Crystal & Space group & System & Functional & Remark & Result \\
\hline
Al substituting for Ni at the coincidence interface of NiAl(110) with bcc Ta(110) & - & one antisite atom per 0.70 nm², matched at 2:3 surface cells, rotated by 0°, Ta strained by 0.1% and 0.1% & r2SCAN & this method missed its lab check; an idealized interface, with no sites tried inside the Ta; the conductor would break within itself first & Rice-Wang change in the work of separation per antisite atom (negative if embrittling) (antisite atom on the NiAl fracture surface) -0.76 eV; change in the work of separation per area (antisite atom on the NiAl fracture surface) -0.18 J/m² \\
IGZO & P2/m, monoclinic & fluorine–fluorine complex (F$_\text{O}$–F$_\text{i}$), Ga and Zn ordered in rows, charge +1, spin 1/2, on the O site with 2 Ga and 2 Zn at a mean 1.99 Å, about C1 symmetry, nucleus: F with 1 Ga at 1.83 Å, part of the defect, 4.05 Å from the atom with the most spin & DD-PBE0 on HSE06 geometries & - & isotropic ¹⁹F hyperfine coupling a -1.90 MHz; axial ¹⁹F hyperfine coupling b (A∥ = a + 2b) 1.19 MHz; net spin on the atom (in its Voronoi cell) 0.001 electrons \\